Computed values

Formula	Space group	Theory	Modulus of rigidity [GPa]	E-modulus [GPa]	expt.
Ti2RuAl	Fm-3m, #225	GGA-PBEsol	32	91	-
Ta2Mn3Fe	Cmcm, #63	r²SCAN	117	287	-
AlSbF8	C2/m, #12	r²SCAN	26	64	-
KMnMoO4F	C2/c, #15	r²SCAN	28	70	-
Mn2O3(OH)	Pm, #6	r²SCAN+U	93	229	-
CoPd5Sb3	Amm2, #38	r²SCAN	19	54	-
Mg2VO3	C2/m, #12	r²SCAN+U	124	300	-
HfNbWFe3	R3m, #160	r²SCAN	76	200	-
(H3O)Fe2O(AsF6)4F	Pmc2_1, #26	r²SCAN+U+rVV10	15	36	-
LiFeRh4Ga6	C2/m, #12	r²SCAN	60	161	-
Bi3ZrIr4O14	R-3m, #166	GGA-PBEsol	93	245	-
ZnCoO2	P-4m2, #115	r²SCAN+U	39	108	-
Sr15Ni5O24	Pmmm, #47	r²SCAN	66	166	-
VMn3Al2C2	P6_3/mmc, #194	r²SCAN	113	270	-
Sc3Co3GaGe2	P-62m, #189	r²SCAN	72	178	-
Ni2Fe2O5	C2/m, #12	r²SCAN+U	76	201	-
Li4Y3InF16	P-4, #81	r²SCAN	33	89	-
Ta3CN	R3m	r²SCAN	133	348	-
LuYCo2C2	P4_2/mcm, #132	r²SCAN	70	180	-
Pd2Se	Pnma, #62	r²SCAN	16	46	-
Mg2Nb3VN6	P6_3/mcm, #193	r²SCAN	182	439	-
TiO2	C2/c	r²SCAN	9	26	TiO2 (rutile, P42/mnm): shear modulus 113.1 GPa; TiO2 (tetragonal): Young's modulus 287 GPa (293 K, polycrystal average from single-crystal data)
Sr2As3O9I	P-3	r²SCAN+rVV10	31	78	-
PbBeF6	P-1, #2	r²SCAN	21	54	-
BAsO3	R3, #146	r²SCAN+rVV10	20	51	-
Os2FeAl	P-3m1	r²SCAN	125	324	-
TiVO4	C2/m, #12	r²SCAN+U	63	169	-
Ag2S	Cmcm	r²SCAN	9	26	-
TiV2N3	Immm	r²SCAN	184	449	-
MgSc2ZrO6	R3, #146	r²SCAN	86	221	-
Mn2FeN2	I4/mmm, #139	r²SCAN	104	252	-
K2C2N8·2H2O	P2_1/c, #14	r²SCAN+rVV10	11	30	-